Compound, Space group, Functional, Result, experiment
ClOSb, "P21/c, No. 14", r2SCAN+rVV10, density 4.29 g/cm3; E_compound − E_competing phases 29 meV per atom; crystal binding energy relative to isolated atoms 3.63 eV per atom, -
In5Sb4Te, I-4, r2SCAN+rVV10, density 5.45 g/cm3; E_compound − E_competing phases 79 meV per atom; crystal binding energy relative to isolated atoms 2.84 eV per atom; DOS at the Fermi level 0.27 per eV per atom, -
BrClIRb, "Pnma, No. 62", r2SCAN+rVV10, density 4.00 g/cm3; E_compound − E_competing phases -9 meV per atom; crystal binding energy relative to isolated atoms 2.48 eV per atom, -
Dy2O6S, "C2/c, No. 15", r2SCAN meta-GGA, density 7.16 g/cm3; E_compound − E_competing phases -65 meV per atom, -
I4Lu2O2Zr, "P3m1, No. 156", optB86b-vdW, density 7.22 g/cm3, -
orthorhombic N5Ta3, -, r2SCAN meta-GGA, density 9.95 g/cm3; E_compound − E_competing phases -114 meV per atom; crystal binding energy relative to isolated atoms 7.25 eV per atom, density = 9.85 g/cm³
AsLi7Na13, "P4/mmm, No. 123", r2SCAN meta-GGA, density 1.11 g/cm3; crystal binding energy relative to isolated atoms 1.43 eV per atom; DOS at the Fermi level 0.393 per eV per atom, -
S6Ti2Zr, "R-3, No. 148", r2SCAN+rVV10, density 3.42 g/cm3; E_compound − E_competing phases 17 meV per atom; crystal binding energy relative to isolated atoms 5.40 eV per atom, -
CuGaNiPt, "P4/nmm, No. 129", DFT (PBEsol), density 12.71 g/cm3; DOS at the Fermi level 0.30 per eV per atom, -
B2Br3H6Sb, "Cm, No. 8", r2SCAN+rVV10, density 2.95 g/cm3; E_compound − E_competing phases 37 meV per atom; crystal binding energy relative to isolated atoms 3.04 eV per atom, -
NbFe2, Fd-3m, r2SCAN meta-GGA, density 8.29 g/cm3; crystal binding energy relative to isolated atoms 5.27 eV per atom; DOS at the Fermi level 1.072 per eV per atom, -
rock-salt BaO, Fm-3m, DFT (PBEsol), density 6.16 g/cm3, "density = 6.09 g/cm³ (halite, calculated from molar volume)"
NaS2Sb, "Pm, No. 6", optB86b-vdW, density 3.64 g/cm3, "NaS2Sb (β, NaCl type, high-temperature modification, Fm-3m): density = 3.54 g/cm³ (directly measured, not X-ray density)"
BrCl2InK2, "Immm, No. 71", optB86b-vdW, density 2.92 g/cm3, -
Y2Sb2TeI, P4/nmm, DFT (PBE), density 5.99 g/cm3; E_compound − E_competing phases 93 meV per atom; crystal binding energy relative to isolated atoms 3.96 eV per atom; DOS at the Fermi level 0.20 per eV per atom, -
Ca2O4RbSc, "Cmmm, No. 65", r2SCAN+rVV10, density 4.05 g/cm3; E_compound − E_competing phases 70 meV per atom; crystal binding energy relative to isolated atoms 5.68 eV per atom, -
Ca4Ga3Al3O13, P-43n, r2SCAN meta-GGA, density 3.11 g/cm3; E_compound − E_competing phases 54 meV per atom; crystal binding energy relative to isolated atoms 5.68 eV per atom, -
SiCH2Br2, Cc, r2SCAN+rVV10, density 2.74 g/cm3; E_compound − E_competing phases 28 meV per atom; crystal binding energy relative to isolated atoms 3.87 eV per atom, -
TlVOF4, P4, r2SCAN meta-GGA, density 4.97 g/cm3; E_compound − E_competing phases 18 meV per atom; crystal binding energy relative to isolated atoms 4.57 eV per atom, -
senarmontite (O3Sb2), -, r2SCAN+rVV10, density 5.67 g/cm3; E_compound − E_competing phases -32 meV per atom; crystal binding energy relative to isolated atoms 4.27 eV per atom, "density = 5.5 g/cm³ (senarmontite, single crystal); O3Sb2 (phase not stated): cohesive energy = 4.0547 eV per atom (0 K)"
LaLu5Rh2Ru2, "P4mm, No. 99", r2SCAN meta-GGA, density 10.78 g/cm3; E_compound − E_competing phases 47 meV per atom; crystal binding energy relative to isolated atoms 5.52 eV per atom; DOS at the Fermi level 0.44 per eV per atom, -
RhRuSb2, "P21/m, No. 11", r2SCAN+rVV10, density 10.13 g/cm3; E_compound − E_competing phases -11 meV per atom; crystal binding energy relative to isolated atoms 4.92 eV per atom; DOS at the Fermi level 0.20 per eV per atom, -
Cu5I6Li, "P3m1, No. 156", r2SCAN+D4, density 5.52 g/cm3; E_compound − E_competing phases 35 meV per atom, -
Na3VS4, P-421c, r2SCAN+rVV10, density 2.41 g/cm3; E_compound − E_competing phases 19 meV per atom; crystal binding energy relative to isolated atoms 3.80 eV per atom, -
La5Mg, "R32, No. 155", r2SCAN meta-GGA, density 5.72 g/cm3; E_compound − E_competing phases 7 meV per atom; DOS at the Fermi level 1.13 per eV per atom, -
H2K2S3Sn, "Cm, No. 8", r2SCAN+rVV10, density 2.69 g/cm3; crystal binding energy relative to isolated atoms 3.15 eV per atom, -
S2ScY, "R-3m, No. 166", r2SCAN meta-GGA, density 4.24 g/cm3; E_compound − E_competing phases 17 meV per atom; DOS at the Fermi level 0.48 per eV per atom, -
I3RbSr, "Pnma, No. 62", r2SCAN meta-GGA, density 3.86 g/cm3; E_compound − E_competing phases 7 meV per atom; crystal binding energy relative to isolated atoms 3.14 eV per atom, -
AlLaO4Sr, "I4mm, No. 107", r2SCAN meta-GGA, density 5.94 g/cm3; E_compound − E_competing phases -10 meV per atom; crystal binding energy relative to isolated atoms 6.40 eV per atom, "AlLaO4Sr (tetragonal, I4/mmm): density = 5.93 g/cm³"
CoFe2Rh, "Fm-3m, No. 225", DFT (PBE), density 8.99 g/cm3; E_compound − E_competing phases 45 meV per atom; crystal binding energy relative to isolated atoms 5.16 eV per atom; DOS at the Fermi level 0.96 per eV per atom, -
3R-NbSe2, "R3m, No. 160", optB86b-vdW, density 6.36 g/cm3; DOS at the Fermi level 0.95 per eV per atom, "NbSe2 (2H, P63/mmc): density = 6.3 g/cm³"
ScTe3Y, "R3m, No. 160", optB86b-vdW, density 5.44 g/cm3; E_compound − E_competing phases 68 meV per atom, -